Computed values

Q: What does GGA-PBEsol give for a neutral interstitial carbon atom (C_i) in rhombohedral HfAs in R3m (28-atom simulation cell, Hf-rich chemical potentials)?
A: The energy of formation is 2.85 eV.

Q: What does GGA-PBEsol give for a neutral N-on-P antisite (site 1 of 4) in Al6NP4As in Pm (24-atom cell, from the pure elements)?
A: The energy of formation is 0.12 eV.

Q: What does r2SCAN+D3(BJ) give for a neutral native cesium interstitial (Cs_i) in tetragonal CsMg2Zn2As3 in P-4m2 (32-atom supercell, elemental reference states)?
A: The energy of formation is 5.84 eV.

Task: estimate the LDA result for a neutral chlorine monovacancy (V_Cl) (site 1 of 2) in rhombohedral Na2LiIrCl6 in R3 (40-atom supercell, elemental reference states) (remark: doubtful: it includes the strain energy of another functional's geometry).
Answer: energy of formation 3.45 eV

Task: estimate the vdW-DF-C09 result for a neutral La vacancy (next to 3 Au, 2 Ir and 1 Pd) in La8Ir3PdAu4 in R-3m (32-atom cell, from the pure elements) (remark: doubtful: it includes the strain energy of another functional's geometry).
Answer: energy of formation 3.44 eV

Q: What does GGA-PBEsol give for a neutral Sb interstitial in In2PSb in P3m1 (36-atom cell, from the pure elements) (remark: doubtful)?
A: The energy of formation is 1.54 eV.

Task: estimate the PET-MAD-S 1.6 (machine-learned potential) result for a neutral lanthanum monovacancy (V_La) (site 2 of 3) in rhombohedral La5As4Bi in R-3m (40-atom supercell, elemental reference states).
Answer: energy of formation 5.26 eV

Task: estimate the mBEEF result for a neutral calcium monovacancy (V_Ca) (8-fold site) in rhombohedral Ca4Ag3Ge in R-3m (32-atom supercell, elemental reference states) (remark: doubtful: it includes the strain energy of another functional's geometry).
Answer: energy of formation 1.56 eV